K₂InCoO₄ (Cm)
functional: DFT-HSE06
mean bond length between the In site and its 4 nearest neighbours: 2.059 angstrom

CuCdInS3 (Cm)
functional: DFT-r2SCAN
mean bond length between the In site and its 4 nearest neighbours: 2.492 angstrom

Ca2In3GaTe8 (Pm)
functional: DFT-r2SCAN
mean bond length between the In site and its 4 nearest neighbours: 2.819 angstrom

In₃P₂Sb (Cm)
functional: DFT-r2SCAN
mean bond length between the In site and its 4 nearest neighbours: 2.655 angstrom

SnPbInI₇ (Cm)
functional: DFT-r2SCAN
mean bond length between the In site and its 4 nearest neighbours: 2.916 angstrom